Q: What does LDA give for Mg4CdS5 (space group R3m)?
A: The hole effective mass (harmonic mean over directions) is 0.547 m_e.